Computed values

formula; symmetry; theory; result
Ga₅Co₁₀FeMn₄; R3̄m; r2SCAN; principal EFG component V_zz at the Fe site -0.03 ×10²¹ V/m²
BaGa4Se7; Pc; r2SCAN+rVV10; enthalpy of formation -1.03 eV atom⁻¹